First-principles data

Formula	Case	Method	Result
TS for the homogeneous vapor-phase exchange of ligands that converts IrCl(CO)₃ and Zn(C₂H₅)₂ into Ir(C₂H₅)(CO)₃ and Zn(C₂H₅)Cl	singlet PES	ωB97X-D3(BJ)	Ir···Cl separation in the bond undergoing cleavage 2.36 Å; Mayer bond order for the Ir-Cl bond being cleaved 0.63; Zn···C separation in the bond undergoing cleavage 2.00 Å; Mayer bond order for the Zn-C bond being cleaved 0.90; Ir···C separation in the nascent bond 3.04 Å; forming-bond Ir-C Mayer BO 0.07
gaseous [IrCl(cod)]2	cod: 1,5-cyclooctadiene	PBE0-D3(BJ)	Ir-Cl bond length (central atom to ligand) 2.389 Å; shortest Ir-C bond length (center to ligand) 2.078 Å; longest Ir–C coordination distance at the Ir center 2.092 Å; IAO net atomic charge on the central iridium atom 0.57 e; central-atom Ir charge from Bader charge analysis 0.60 e; r(M···M) between the two central atoms 3.549 Å
gaseous IrCl(cod)	cod: 1,5-cyclooctadiene	PBE0-D3(BJ)	Ir-Cl bond length (central atom to ligand) 2.269 Å; shortest Ir-C bond length (center to ligand) 2.041 Å; longest Ir–C coordination distance at the Ir center 2.104 Å; IAO net atomic charge on the central iridium atom 0.63 e; central-atom Ir charge from Bader charge analysis 0.57 e
product complex for the gas-phase abstraction reaction IrCl₃ + H → IrCl₂ + HCl	S = 3/2	ωB97X-D3(BJ)	Ir–Cl distance (bond broken in the reaction) 2.85 Å; bond order (Mayer) of the Ir–Cl bond broken on going from reactants to products 0.21; hydrogen–chlorine distance for the bond that the reaction forms 1.29 Å; hydrogen-chlorine bond order from Mayer analysis for the bond that the reaction forms 0.95
an intermediate of the gas-phase silylation IrCl(CO)3 + Si2H6 → Ir(SiH3)(CO)3 + SiH3Cl	singlet, whose only reacting bonds are the old Ir-Cl and the new Ir-Si, off the path	ωB97X-D3(BJ)	Ir–Cl distance (bond broken in the reaction) 2.43 Å; bond order (Mayer) of the Ir–Cl bond broken on going from reactants to products 0.65; internuclear distance R(Si-Si) of the bond that undergoes scission 3.32 Å; Mayer BO for the Si-Si bond that undergoes cleavage 0.07; iridium–silicon distance for the bond that the reaction forms 2.39 Å; iridium-silicon bond order from Mayer analysis for the bond that the reaction forms 0.76
the gas-phase ligand exchange IrH(CO)4 + SiH2Cl2 → IrCl(CO)4 + SiH3Cl	-	ωB97X-D3(BJ)	r(Ir–Cl) for the bond formed in the first product 2.38 Å; Mayer bond order between the newly bonded Ir and Cl atoms in the first product 0.70; q_Ir (Hirshfeld, product 1) 0.06 e; Si-H distance (new bond, second product) 1.48 Å; Mayer bond order between the newly bonded Si and H atoms in the second product 0.95; q(Si) (Hirshfeld, second product) 0.34 e
gas-phase reaction between IrCl(CO)₃ and SiCl₂ yielding the insertion product Ir(SiCl₃)(CO)₃	-	ωB97X-D3(BJ)	Ir–Cl bond distance (reacting bond, first reactant) 2.33 Å; BO_Mayer(Ir–Cl) of the reacting bond in reactant 1 0.75; Ir Hirshfeld charge (first reactant) 0.00 e
post-reaction complex of the gas-phase protolysis IrCl₃ + HI → IrCl₂I + HCl	triplet electronic state	ωB97X-D3(BJ)	Ir–Cl distance (bond broken in the reaction) 2.44 Å; bond order (Mayer) of the Ir–Cl bond broken on going from reactants to products 0.43; H–I distance (bond broken in the reaction) 5.10 Å; bond order (Mayer) of the H–I bond broken on going from reactants to products 0.00; iridium–iodine distance for the bond that the reaction forms 2.46 Å; iridium-iodine bond order from Mayer analysis for the bond that the reaction forms 1.32
entrance-channel complex of the gas-phase IrCl₃ + Si₂H₆ → Ir(SiH₃)Cl₂ + SiH₃Cl silylation	triplet electronic state	ωB97X-D3(BJ)	Ir–Cl distance (bond broken in the reaction) 2.27 Å; bond order (Mayer) of the Ir–Cl bond broken on going from reactants to products 0.87; internuclear distance R(Si-Si) of the bond that undergoes scission 2.45 Å; Mayer BO for the Si-Si bond that undergoes cleavage 0.72; iridium–silicon distance for the bond that the reaction forms 2.31 Å; iridium-silicon bond order from Mayer analysis for the bond that the reaction forms 0.67
gaseous IrCl3Br⁺	singlet, cation of: bromotrichloroiridium	ωB97X-D3(BJ)	center-to-ligand Ir-Cl separation 2.143 Å; Ir–Br distance 2.286 Å; Br–Ir–Cl interatomic angle 106 °; angle subtended at Ir by two Cl atoms 113 °
gaseous IrCl2(NH2)⁻	doublet, anion of: amidodichloroiridium	ωB97X-D3(BJ)	center-to-ligand Ir-Cl separation 2.337 Å; Ir–N distance 1.861 Å; angle subtended at Ir by two Cl atoms 172 °; Cl–Ir–N interatomic angle 94 °
exchange reaction IrCl(CO)₃(g) + AlH(CH₃)₂(g) → IrH(CO)₃(g) + Al(CH₃)₂Cl(g)	-	ωB97X-D3(BJ)	Ir–Cl bond distance (reacting bond, first reactant) 2.33 Å; BO_Mayer(Ir–Cl) of the reacting bond in reactant 1 0.75; Ir Hirshfeld charge (first reactant) 0.00 e; d(Al–H) of the reacting bond in the second reactant 1.59 Å; Mayer bond index for the Al-H bond that reacts in the second reactant 0.94; Hirshfeld charge of the aluminum atom in the second reactant 0.55 e
the gas-phase ligand exchange IrCl(CO)3 + BH3 → IrH(CO)3 + BH2Cl	-	ωB97X-D3(BJ)	Ir–Cl bond distance (reacting bond, first reactant) 2.33 Å; BO_Mayer(Ir–Cl) of the reacting bond in reactant 1 0.75; Ir Hirshfeld charge (first reactant) 0.00 e; d(B–H) of the reacting bond in the second reactant 1.20 Å; Mayer bond index for the B-H bond that reacts in the second reactant 0.98; Hirshfeld charge of the boron atom in the second reactant 0.18 e
gaseous IrCl(PF3)	name: chloro(trifluorophosphine)iridium	ωB97X-D3(BJ)	Ir–Cl distance 2.286 Å; Ir–P distance 2.160 Å; Cl–Ir–P interatomic angle 178 °
the gas-phase abstraction IrCl3 + H → IrCl2 + HCl	-	ωB97X-D3(BJ)	Ir–Cl bond distance (reacting bond, first reactant) 2.18 Å; BO_Mayer(Ir–Cl) of the reacting bond in reactant 1 1.14; Ir Hirshfeld charge (first reactant) 0.28 e
gas-phase conversion of IrCl(CO)₃ to Ir(SiH₃)(CO)₃ via silylation by Si₂H₆ with release of SiH₃Cl	-	ωB97X-D3(BJ)	Ir–Cl bond distance (reacting bond, first reactant) 2.33 Å; BO_Mayer(Ir–Cl) of the reacting bond in reactant 1 0.75; Ir Hirshfeld charge (first reactant) 0.00 e; interatomic distance of the second reactant's Si–Si bond involved in the reaction 2.33 Å; Mayer bond order of the reacting Si–Si bond in the second reactant 0.95; Hirshfeld stockholder charge on the Si atom where the second reactant reacts 0.2 e